revTPSS gives Sr2AgGa (Fm-3m) a formation enthalpy of -0.23 eV per atom. r2SCAN+rVV10 gives PbSn2GeSe2Te2 (Pm) (+1.6% (001) biaxial strain) a strain energy per atom of 3.351 meV per atom and a mean in-plane stress (negative in compression) of 1.096 GPa. HSE06 gives RbLiWO4 (I-4) (-3.6% uniaxial strain along [001]) a lowest optical-branch frequency at the BZ center (negative for an imaginary mode) of 74.80 cm⁻¹. r²SCAN gives ordered RbAl0.75Ga0.25Si0.5Ge0.5 (Imm2) (remark: doubtful) an electron effective mass of 0.26 m0. PBEsol gives CoV2C (R3m) a N(E) within ~0.2 eV of EF of 0.836 states/eV per atom, a mean Fermi velocity ⟨vF⟩ of 2.178 10⁵ m/s, a degree of spin polarisation around EF of -10.43 % and a largest local spin magnetic moment μ_spin of 0.510 μ_B. r2SCAN+D3(BJ)-ATM predicts that ordered CaZn1.5Cd0.5GaAl (C2) (remark: doubtful: it includes the strain energy of another functional's geometry) has a formation enthalpy of -0.34 eV per atom. SCAN predicts that ordered Sn0.25Si0.75 (R3m) (constrained to the GeSi3 lattice) has a N(E) within ~0.2 eV of EF of 0.084 states/eV per atom. HSE06 predicts that Heusler InCu2Sc (Fm-3m) (+2% biaxial strain parallel to (001), zero out-of-plane strain) (remark: without LO-TO splitting) has a maximum zone-center phonon frequency (no LO-TO splitting) of 221 cm⁻¹. LAK gives YPtPdIn (F-43m) a N(E) within ~0.2 eV of EF of 0.452 states/eV per atom and a mean Fermi velocity ⟨vF⟩ of 7.382 10⁵ m/s. r²SCAN gives Cs2Bi2O5 (P1) (-1.5% uniaxial strain along [100]) (remark: doubtful: this method may have relaxed the cell to another structure than the given one; without LO-TO splitting) a maximum zone-center phonon frequency (no LO-TO splitting) of 611 cm⁻¹. PBEsol gives ZnPb2Se3 (Cc) a mh* (harmonic average over directions) of 0.444 m0. PBEsol predicts that VWSiN (Pmm2) has a N(E) within ~0.2 eV of EF of 0.559 states/eV per atom, a mean Fermi velocity ⟨vF⟩ of 2.760 10⁵ m/s, an isotropic shear modulus μ (Hill approximation) of 100.2 GPa, an E_Hill of 265.3 GPa, a directionally averaged bare plasma frequency of 3.406 eV and a ρ0λ averaged over transport directions of 15.33 10⁻¹⁶ Ω m².